DFT results

According to HSE06, a Sr atom occupying a Hf lattice site adjacent to an O monovacancy in m-hafnium oxide (on the O site with 3 Hf neighbours at a mean 2.08 Å, net spin 1 μB at charge -1 and 0 μB at charge -2) (remark: such values missed their lab check) has a reorganization energy in charge state -1, from the optimized geometry of charge state -2 of 1.01 eV, a Huang–Rhys factor S for relaxation in charge state -1 from the geometry of charge state -2 of 30, an energy of the effective phonon mode at charge -1, 1D configuration coordinate for the -1/-2 transition of 27 meV, a reorganization energy in charge state -2, from the optimized geometry of charge state -1 of 0.93 eV, a Huang–Rhys factor S for relaxation in charge state -2 from the geometry of charge state -1 of 29 and an energy of the effective phonon mode at charge -2, 1D configuration coordinate for the -1/-2 transition of 25 meV.

At the r²SCAN level, a Cu atom occupying a Ti lattice site in rutile (titanium dioxide) (net spin 2 μB at charge -1 and 1 μB at charge -2) (remark: depends on the cell's size; such values missed their lab check) shows a reorganization energy in charge state -1, from the optimized geometry of charge state -2 of 0.63 eV, a Huang–Rhys factor S for relaxation in charge state -1 from the geometry of charge state -2 of 12, an energy of the effective phonon mode at charge -1, 1D configuration coordinate for the -1/-2 transition of 42 meV, a reorganization energy in charge state -2, from the optimized geometry of charge state -1 of 0.62 eV, a Huang–Rhys factor S for relaxation in charge state -2 from the geometry of charge state -1 of 11 and an energy of the effective phonon mode at charge -2, 1D configuration coordinate for the -1/-2 transition of 42 meV.

According to DD-r2SCAN, a Sc atom occupying a Hf lattice site adjacent to an interstitial H atom in HfZrO₄ (HZO) in Pc (net spin 0 μB at charge 0 and 1 μB at charge -1) (remark: one charge is never the lowest (negative U); from an extrapolated curve; such values missed their lab check) has a reorganization energy in charge state -1, from the optimized geometry of charge state 0 of 0.94 eV and a Huang–Rhys factor S for relaxation in charge state -1 from the geometry of charge state 0 of 18.

At the HISS level, interstitial H next to interstitial O in bixbyite In2O3 in Ia-3 (net spin 1 μB at charge 0 and 0 μB at charge -1) (remark: one charge is never the lowest (negative U); such values missed their lab check) shows a reorganization energy in charge state 0, from the optimized geometry of charge state -1 of 1.40 eV, a Huang–Rhys factor S for relaxation in charge state 0 from the geometry of charge state -1 of 54, an energy of the effective phonon mode at charge 0, 1D configuration coordinate for the 0/-1 transition of 23 meV, a reorganization energy in charge state -1, from the optimized geometry of charge state 0 of 1.53 eV, a Huang–Rhys factor S for relaxation in charge state -1 from the geometry of charge state 0 of 53 and an energy of the effective phonon mode at charge -1, 1D configuration coordinate for the 0/-1 transition of 26 meV.

According to r²SCAN, a Hf atom occupying an Al lattice site in theta-alumina in C2/m (on the Al site with 6 O neighbours at a mean 1.93 Å, net spin 0 μB at charge +1 and 1 μB at charge 0) (remark: such values missed their lab check) has a reorganization energy in charge state +1, from the optimized geometry of charge state 0 of 1.77 eV, a Huang–Rhys factor S for relaxation in charge state +1 from the geometry of charge state 0 of 42, an energy of the effective phonon mode at charge +1, 1D configuration coordinate for the +1/0 transition of 37 meV, an energy of the effective phonon mode at charge 0, 1D configuration coordinate for the +1/0 transition of 35 meV and a spectral width of the emission at T = 0 K (h⁺ capture, initial q = 0) of 0.72 eV.

According to DD-r2SCAN, a Zn atom occupying a Ga lattice site adjacent to a Ga monovacancy in GaN (gallium nitride) (net spin 2 μB at charge -2 and 1 μB at charge -3, in a metastable form at charge -3) (remark: the pair isn't bound at some charges; such values missed their lab check) has a reorganization energy in charge state -2, from the optimized geometry of charge state -3 of 0.61 eV, a Huang–Rhys factor S for relaxation in charge state -2 from the geometry of charge state -3 of 14, an energy of the effective phonon mode at charge -2, 1D configuration coordinate for the -2/-3 transition of 37 meV, a reorganization energy in charge state -3, from the optimized geometry of charge state -2 of 0.67 eV, a Huang–Rhys factor S for relaxation in charge state -3 from the geometry of charge state -2 of 15 and an energy of the effective phonon mode at charge -3, 1D configuration coordinate for the -2/-3 transition of 40 meV.

At the DD-r2SCAN level, an Al atom occupying a Si lattice site adjacent to a Sn atom occupying a Si lattice site in α-quartz silica (net spin 0 μB at charge -1 and 1 μB at charge -2) (remark: the same atoms are lower as another defect; the pair isn't bound at some charges; such values missed their lab check) shows a reorganization energy in charge state -1, from the optimized geometry of charge state -2 of 2.21 eV, a Huang–Rhys factor S for relaxation in charge state -1 from the geometry of charge state -2 of 92, an energy of the effective phonon mode at charge -1, 1D configuration coordinate for the -1/-2 transition of 21 meV, a reorganization energy in charge state -2, from the optimized geometry of charge state -1 of 1.81 eV, a Huang–Rhys factor S for relaxation in charge state -2 from the geometry of charge state -1 of 56 and an energy of the effective phonon mode at charge -2, 1D configuration coordinate for the -1/-2 transition of 28 meV.

At the r²SCAN level, a Na atom occupying a Ca lattice site in fluorite calcium fluoride (net spin 1 μB at charge 0 and 0 μB at charge -1) (remark: such values missed their lab check) shows a reorganization energy in charge state -1, from the optimized geometry of charge state 0 of 2.92 eV.

According to DD-r2SCAN, a S atom occupying an O lattice site in monoclinic gallium oxide (on the O site with 3 Ga neighbours at a mean 1.91 Å, net spin 0 μB at charge +4 and 1 μB at charge +3, in a metastable form at charge +4) (remark: it has rearranged away from the named sites; the same atoms are lower as another defect; a lower electronic state was found; one charge is never the lowest (negative U); from an extrapolated curve; such values missed their lab check) has a reorganization energy in charge state +3, from the optimized geometry of charge state +4 of 2.81 eV.

According to DD-r2SCAN, interstitial Ga in zinc-blende GaP in F-43m (net spin 0 μB at charge +3 and 1 μB at charge +2) (remark: such values missed their lab check) has a reorganization energy in charge state +3, from the optimized geometry of charge state +2 of 0.13 eV, a Huang–Rhys factor S for relaxation in charge state +3 from the geometry of charge state +2 of 4.3, an energy of the effective phonon mode at charge +3, 1D configuration coordinate for the +3/+2 transition of 29 meV, a reorganization energy in charge state +2, from the optimized geometry of charge state +3 of 0.13 eV, a Huang–Rhys factor S for relaxation in charge state +2 from the geometry of charge state +3 of 4.0 and an energy of the effective phonon mode at charge +2, 1D configuration coordinate for the +3/+2 transition of 30 meV.

At the r²SCAN level, a N-on-B antisite defect in c-boron nitride (net spin 0 μB at charge 0 and 1 μB at charge -1) (remark: a lower electronic state was found; such values missed their lab check) shows a reorganization energy in charge state 0, from the optimized geometry of charge state -1 of 1.74 eV, a Huang–Rhys factor S for relaxation in charge state 0 from the geometry of charge state -1 of 18, an energy of the effective phonon mode at charge 0, 1D configuration coordinate for the 0/-1 transition of 91 meV, an energy of the effective phonon mode at charge -1, 1D configuration coordinate for the 0/-1 transition of 76 meV and a spectral width of the emission at T = 0 K (h⁺ capture, initial q = -1) of 0.55 eV.

According to r²SCAN, a Nb atom occupying a Cd lattice site in CdTe (cadmium telluride) (net spin 1 μB at charge +2 and 2 μB at charge +1) (remark: one charge would lose its carrier to a band; such values missed their lab check) has a reorganization energy in charge state +2, from the optimized geometry of charge state +1 of 0.21 eV, a Huang–Rhys factor S for relaxation in charge state +2 from the geometry of charge state +1 of 14, an energy of the effective phonon mode at charge +2, 1D configuration coordinate for the +2/+1 transition of 14 meV, a reorganization energy in charge state +1, from the optimized geometry of charge state +2 of 0.22 eV, a Huang–Rhys factor S for relaxation in charge state +1 from the geometry of charge state +2 of 15 and an energy of the effective phonon mode at charge +1, 1D configuration coordinate for the +2/+1 transition of 15 meV.

According to HSE06, a Mg atom occupying a Si lattice site adjacent to an interstitial H atom in beta-silicon nitride (net spin 1 μB at charge 0 and 0 μB at charge -1, in a metastable form at charge -1) (remark: from an extrapolated curve; such values missed their lab check) has a reorganization energy in charge state 0, from the optimized geometry of charge state -1 of 0.74 eV and a Huang–Rhys factor S for relaxation in charge state 0 from the geometry of charge state -1 of 9.7.

According to DD-r2SCAN, Sn on Hf's site in HfSiO4 in I41/amd (net spin 1 μB at charge -1 and 0 μB at charge -2) (remark: one charge is never the lowest (negative U); such values missed their lab check) has a reorganization energy in charge state -1, from the optimized geometry of charge state -2 of 1.37 eV, a Huang–Rhys factor S for relaxation in charge state -1 from the geometry of charge state -2 of 27, an energy of the effective phonon mode at charge -1, 1D configuration coordinate for the -1/-2 transition of 45 meV, a reorganization energy in charge state -2, from the optimized geometry of charge state -1 of 1.39 eV, a Huang–Rhys factor S for relaxation in charge state -2 from the geometry of charge state -1 of 29 and an energy of the effective phonon mode at charge -2, 1D configuration coordinate for the -1/-2 transition of 42 meV.

At the HISS level, a N atom occupying a S lattice site in 2H-molybdenum disulfide (net spin 1 μB at charge 0 and 0 μB at charge -1) (remark: such values missed their lab check) shows a reorganization energy in charge state 0, from the optimized geometry of charge state -1 of 0.04 eV, a Huang–Rhys factor S for relaxation in charge state 0 from the geometry of charge state -1 of 1.3, an energy of the effective phonon mode at charge 0, 1D configuration coordinate for the 0/-1 transition of 28 meV, a reorganization energy in charge state -1, from the optimized geometry of charge state 0 of 0.04 eV, a Huang–Rhys factor S for relaxation in charge state -1 from the geometry of charge state 0 of 1.4 and an energy of the effective phonon mode at charge -1, 1D configuration coordinate for the 0/-1 transition of 30 meV.

At the r²SCAN level, a Mg atom occupying a Cu lattice site in cuprite (cuprous oxide) (net spin 1 μB at charge 0 and 0 μB at charge -1, in a metastable form at charge 0) (remark: one charge would lose its carrier to a band; such values missed their lab check) shows a reorganization energy in charge state 0, from the optimized geometry of charge state -1 of 0.08 eV, a Huang–Rhys factor S for relaxation in charge state 0 from the geometry of charge state -1 of 6.6, an energy of the effective phonon mode at charge 0, 1D configuration coordinate for the 0/-1 transition of 8 meV, a reorganization energy in charge state -1, from the optimized geometry of charge state 0 of 0.07 eV, a Huang–Rhys factor S for relaxation in charge state -1 from the geometry of charge state 0 of 5.5 and an energy of the effective phonon mode at charge -1, 1D configuration coordinate for the 0/-1 transition of 7 meV.

At the HISS level, Co on Mg's site in MgO in Fm-3m (net spin 1 μB at charge +2 and 0 μB at charge +1) (remark: the spin is unsure; such values missed their lab check) shows a reorganization energy in charge state +2, from the optimized geometry of charge state +1 of 0.98 eV, a Huang–Rhys factor S for relaxation in charge state +2 from the geometry of charge state +1 of 13, an energy of the effective phonon mode at charge +2, 1D configuration coordinate for the +2/+1 transition of 70 meV, a reorganization energy in charge state +1, from the optimized geometry of charge state +2 of 1.03 eV, a Huang–Rhys factor S for relaxation in charge state +1 from the geometry of charge state +2 of 13 and an energy of the effective phonon mode at charge +1, 1D configuration coordinate for the +2/+1 transition of 71 meV.

At the HISS level, an interstitial F atom adjacent to an interstitial F atom in InGaZnO₄ (IGZO) in P2/m (with its cations ordered, net spin 0 μB at charge 0 and 1 μB at charge -1, in a metastable form at charge 0) (remark: a lower electronic state was found; it has rearranged away from the named sites; one charge is never the lowest (negative U); such values missed their lab check) shows a reorganization energy in charge state 0, from the optimized geometry of charge state -1 of 3.20 eV.

At the DD-r2SCAN level, P on Si's site next to a vacancy of Ge in zinc-blende SiGe in F-43m (an ordered alloy, net spin 0 μB at charge -1 and 1 μB at charge -2) (remark: the same atoms are lower as another defect; such values missed their lab check) shows a reorganization energy in charge state -1, from the optimized geometry of charge state -2 of 0.16 eV, a Huang–Rhys factor S for relaxation in charge state -1 from the geometry of charge state -2 of 11, an energy of the effective phonon mode at charge -1, 1D configuration coordinate for the -1/-2 transition of 15 meV, a reorganization energy in charge state -2, from the optimized geometry of charge state -1 of 0.11 eV, a Huang–Rhys factor S for relaxation in charge state -2 from the geometry of charge state -1 of 9.9 and an energy of the effective phonon mode at charge -2, 1D configuration coordinate for the -1/-2 transition of 11 meV.

At the r²SCAN level, Se on O's site in monoclinic ZrO2 in P21/c (on the O site with 4 Zr neighbours at a mean 2.21 Å, net spin 0 μB at charge +6 and 1 μB at charge +5, in a metastable form at charge +6) (remark: it has rearranged away from the named sites; one charge is never the lowest (negative U); an unsure charge correction; such values missed their lab check) shows a reorganization energy in charge state +5, from the optimized geometry of charge state +6 of 2.93 eV.

According to HISS, In on Si's site next to interstitial O in diamond cubic Si in Fd-3m (net spin 0 μB at charge +1 and 1 μB at charge 0) (remark: such values missed their lab check) has a reorganization energy in charge state +1, from the optimized geometry of charge state 0 of 0.31 eV, a Huang–Rhys factor S for relaxation in charge state +1 from the geometry of charge state 0 of 18, an energy of the effective phonon mode at charge +1, 1D configuration coordinate for the +1/0 transition of 17 meV, a reorganization energy in charge state 0, from the optimized geometry of charge state +1 of 0.39 eV, a Huang–Rhys factor S for relaxation in charge state 0 from the geometry of charge state +1 of 19 and an energy of the effective phonon mode at charge 0, 1D configuration coordinate for the +1/0 transition of 21 meV.

According to HSE06, a Rh atom occupying a Ga lattice site in GaAs (gallium arsenide) (net spin 2 μB at charge 0 and 3 μB at charge -1) (remark: the spin is unsure; such values missed their lab check) has a reorganization energy in charge state 0, from the optimized geometry of charge state -1 of 0.14 eV, a Huang–Rhys factor S for relaxation in charge state 0 from the geometry of charge state -1 of 10, an energy of the effective phonon mode at charge 0, 1D configuration coordinate for the 0/-1 transition of 13 meV, a reorganization energy in charge state -1, from the optimized geometry of charge state 0 of 0.15 eV, a Huang–Rhys factor S for relaxation in charge state -1 from the geometry of charge state 0 of 11 and an energy of the effective phonon mode at charge -1, 1D configuration coordinate for the 0/-1 transition of 14 meV.

According to DD-r2SCAN, a Pb atom occupying a Zn lattice site in zinc-blende ZnS (net spin 0 μB at charge +2 and 1 μB at charge +1) (remark: such values missed their lab check) has a reorganization energy in charge state +2, from the optimized geometry of charge state +1 of 0.54 eV, a Huang–Rhys factor S for relaxation in charge state +2 from the geometry of charge state +1 of 16, an energy of the effective phonon mode at charge +2, 1D configuration coordinate for the +2/+1 transition of 32 meV, a reorganization energy in charge state +1, from the optimized geometry of charge state +2 of 0.63 eV, a Huang–Rhys factor S for relaxation in charge state +1 from the geometry of charge state +2 of 19 and an energy of the effective phonon mode at charge +1, 1D configuration coordinate for the +2/+1 transition of 31 meV.

At the r²SCAN level, a Cl atom occupying a C lattice site adjacent to an interstitial F atom in 4H-silicon carbide (on the quasi-cubic site of C, net spin 0 μB at charge +2 and 1 μB at charge +1) (remark: such values missed their lab check) shows a reorganization energy in charge state +2, from the optimized geometry of charge state +1 of 0.63 eV, a Huang–Rhys factor S for relaxation in charge state +2 from the geometry of charge state +1 of 12, an energy of the effective phonon mode at charge +2, 1D configuration coordinate for the +2/+1 transition of 46 meV, a reorganization energy in charge state +1, from the optimized geometry of charge state +2 of 0.35 eV, a Huang–Rhys factor S for relaxation in charge state +1 from the geometry of charge state +2 of 7.7 and an energy of the effective phonon mode at charge +1, 1D configuration coordinate for the +2/+1 transition of 38 meV.